First-principles data

r2SCAN-L run on PdNi2B (Cmcm), +1% biaxial strain in the (001) plane finished: spectral reflectance at 589 nm = 63.49 %, refractive index at a wavelength of 589 nm = 2.173, k at 589 nm = 3.707, refractive index at a wavelength of 193 nm = 1.445, k at 193 nm = 1.787
TM run on Mg4TiAg5 (#123) finished: spectral reflectance at 589 nm = 64.91 %, refractive index at a wavelength of 589 nm = 2.180, k at 589 nm = 3.839, refractive index at a wavelength of 193 nm = 0.878, k at 193 nm = 1.508
DFT-r2SCAN run on Ti2Pt2In (#127) finished: spectral reflectance at 589 nm = 56.53 %, k at 589 nm = 3.458, refractive index at a wavelength of 193 nm = 1.163, k at 193 nm = 2.435
DFT-r2SCAN run on purple plague (AuAl2) (Fm-3m) finished: spectral reflectance at 589 nm = 53.69 %, refractive index at a wavelength of 589 nm = 0.711, k at 589 nm = 1.792, refractive index at a wavelength of 193 nm = 0.919, k at 193 nm = 2.028
DFT-HSE06 run on MgCd2Zn2O5 (#119), +0.8% (001) biaxial strain finished: spectral reflectance at 589 nm = 16.15 %, refractive index at a wavelength of 589 nm = 2.332, k at 589 nm = 0.149, refractive index at a wavelength of 193 nm = 1.893, k at 193 nm = 0.409
rev-vdW-DF2 run on AsP3 (R3m), -0.75% biaxial strain in the (0001) plane (remark: doubtful: it relaxed to a cell whose proportions differ from the given one's by over 8%) finished: spectral reflectance at 589 nm = 41.91 %, refractive index at a wavelength of 589 nm = 4.247, k at 589 nm = 1.308, refractive index at a wavelength of 193 nm = 1.055, k at 193 nm = 2.645
OFR2 run on ordered Ge1.5Si1.5C2 (#44) finished: spectral reflectance at 589 nm = 22.46 %, refractive index at a wavelength of 589 nm = 2.749, k at 589 nm = 0.356, refractive index at a wavelength of 193 nm = 2.483, k at 193 nm = 2.831
DFT-PBEsol run on Si5C3 (#115), at the lattice parameters of Ge5C3 finished: spectral reflectance at 589 nm = 31.93 %, refractive index at a wavelength of 589 nm = 3.233, k at 589 nm = 1.040, refractive index at a wavelength of 193 nm = 1.192, k at 193 nm = 2.652
DFT-r2SCAN run on CoPt2Ni3Si6 (#99) finished: spectral reflectance at 589 nm = 51.02 %, refractive index at a wavelength of 589 nm = 3.453, k at 589 nm = 2.893, refractive index at a wavelength of 193 nm = 2.024, k at 193 nm = 2.475
DFT-PBEsol run on BaCeMn2O6 (#123) finished: spectral reflectance at 589 nm = 16.18 %, refractive index at a wavelength of 589 nm = 1.726, k at 589 nm = 0.898, refractive index at a wavelength of 193 nm = 2.175, k at 193 nm = 0.950
rev-vdW-DF2 run on TiSn3SSe7 (#6), -0.8% (001) biaxial strain finished: spectral reflectance at 589 nm = 36.99 %, refractive index at a wavelength of 589 nm = 3.434, k at 589 nm = 1.463, refractive index at a wavelength of 193 nm = 1.137, k at 193 nm = 2.361
DFT-PBEsol run on In4Bi (#164), strained +2.4% in shear between [0001] and [11-20] finished: spectral reflectance at 589 nm = 86.64 %, refractive index at a wavelength of 589 nm = 1.533, k at 589 nm = 6.284, refractive index at a wavelength of 193 nm = 0.151, k at 193 nm = 1.893
DFT-PBEsol run on AgCu2F4 (#111), 1 GPa finished: spectral reflectance at 589 nm = 4.007 %, refractive index at a wavelength of 589 nm = 1.424, k at 589 nm = 0.241, refractive index at a wavelength of 193 nm = 1.669, k at 193 nm = 0.362
DFT-r2SCAN run on PrMo2Si2C (#123), -2.25% (001) biaxial strain finished: spectral reflectance at 589 nm = 51.38 %, refractive index at a wavelength of 589 nm = 3.193, k at 589 nm = 2.947, refractive index at a wavelength of 193 nm = 1.926, k at 193 nm = 2.407
DFT-PBEsol run on luzonite Cu3AsS4, 4.5 GPa finished: spectral reflectance at 589 nm = 31.93 %, refractive index at a wavelength of 589 nm = 3.368, k at 589 nm = 0.845, refractive index at a wavelength of 193 nm = 2.370, k at 193 nm = 1.523; vs observed: Cu3AsS4 (enargite, Pmn21) at ambient pressure: refractive index = 3.12 (greatest principal value)
r2SCAN+rVV10 run on V4GaPb (#123) finished: spectral reflectance at 589 nm = 51.10 %, refractive index at a wavelength of 589 nm = 3.990, k at 589 nm = 2.781, refractive index at a wavelength of 193 nm = 1.508, k at 193 nm = 2.561
DFT-r2SCAN run on Cu3BiTe4 (#215) finished: spectral reflectance at 589 nm = 32.11 %, refractive index at a wavelength of 589 nm = 2.728, k at 589 nm = 1.474, refractive index at a wavelength of 193 nm = 1.371, k at 193 nm = 1.829
DFT-PBEsol run on Na2SnH5F (#107) finished: spectral reflectance at 589 nm = 11.97 %, refractive index at a wavelength of 589 nm = 2.056, k at 589 nm = 0.054, refractive index at a wavelength of 193 nm = 2.071, k at 193 nm = 1.455
HSE06+BSE run on ordered Ga0.5Al0.5Se (#187), -3% (0001) biaxial strain finished: spectral reflectance at 589 nm = 24.67 %, refractive index at a wavelength of 589 nm = 2.974
MVS run on Ir3CuAl4 (#10) finished: spectral reflectance at 589 nm = 50.68 %, refractive index at a wavelength of 589 nm = 2.971, k at 589 nm = 2.885, refractive index at a wavelength of 193 nm = 1.945, k at 193 nm = 1.796
DFT-PBEsol run on Ti2Zr2O (P4/mmm), +0.8% biaxial strain in the (110) plane finished: spectral reflectance at 589 nm = 61.54 %, refractive index at a wavelength of 589 nm = 3.134, k at 589 nm = 3.937, refractive index at a wavelength of 193 nm = 1.062, k at 193 nm = 1.869
DFT-PBEsol run on T′-La2CuO4 (#139), strained +3.6% in shear between [001] and [110] finished: spectral reflectance at 589 nm = 9.854 %, refractive index at a wavelength of 589 nm = 1.873, k at 589 nm = 0.237, refractive index at a wavelength of 193 nm = 2.338, k at 193 nm = 1.168
DFT-PBEsol run on Sr2Co2GeSi (#99) finished: spectral reflectance at 589 nm = 41.76 %, refractive index at a wavelength of 589 nm = 2.130, k at 589 nm = 2.198, refractive index at a wavelength of 193 nm = 1.461, k at 193 nm = 1.290
BEEF-vdW run on Sc4FePt (#123) finished: spectral reflectance at 589 nm = 48.31 %, refractive index at a wavelength of 589 nm = 2.449, k at 589 nm = 2.656, refractive index at a wavelength of 193 nm = 0.951, k at 193 nm = 1.967
DFT-PBEsol run on Y4SnGeSe2 (#10), at the lattice parameters of Sc4SnGeSe2 finished: spectral reflectance at 589 nm = 46.07 %, refractive index at a wavelength of 589 nm = 2.833, k at 589 nm = 2.514, refractive index at a wavelength of 193 nm = 2.034, k at 193 nm = 1.967
DFT-r2SCAN run on ordered GeSe0.5S1.5 (#26) finished: spectral reflectance at 589 nm = 38.88 %, k at 589 nm = 1.175, refractive index at a wavelength of 193 nm = 1.500, k at 193 nm = 2.218
DFT-PBEsol run on NiAs-type ScTe, -1.5% (10-10) biaxial strain finished: spectral reflectance at 589 nm = 28.86 %, refractive index at a wavelength of 589 nm = 2.194, k at 589 nm = 1.461, refractive index at a wavelength of 193 nm = 1.734, k at 193 nm = 2.299
DFT-r2SCAN run on CaCu4P2 (R-3m) finished: spectral reflectance at 589 nm = 45.13 %, refractive index at a wavelength of 589 nm = 3.679, k at 589 nm = 2.220, refractive index at a wavelength of 193 nm = 1.772, k at 193 nm = 1.736
DFT-r2SCAN run on NbAl3 (Pmm2) finished: spectral reflectance at 589 nm = 55.64 %, refractive index at a wavelength of 589 nm = 4.638, k at 589 nm = 3.167, refractive index at a wavelength of 193 nm = 1.021, k at 193 nm = 2.881
r2SCAN+rVV10 run on Ta2MoS4Se2 (#187), under biaxial strain of +3% in the (0001) plane, other dimensions fixed finished: spectral reflectance at 589 nm = 31.78 %, refractive index at a wavelength of 589 nm = 3.500, k at 589 nm = 0.520, refractive index at a wavelength of 193 nm = 1.820, k at 193 nm = 1.814
DD-r2SCANH run on ordered Ba0.25Sr0.75O2 (#25), strained +1.12% in shear between [001] and [100] finished: spectral reflectance at 589 nm = 4.960 %, refractive index at a wavelength of 589 nm = 1.573, k at 589 nm = 0.000, refractive index at a wavelength of 193 nm = 1.753, k at 193 nm = 0.005
DFT-PBEsol run on Sc5IrIn4 (#123), -0.5% (001) biaxial strain finished: spectral reflectance at 589 nm = 53.89 %, refractive index at a wavelength of 589 nm = 3.165, k at 589 nm = 3.179, refractive index at a wavelength of 193 nm = 0.758, k at 193 nm = 2.337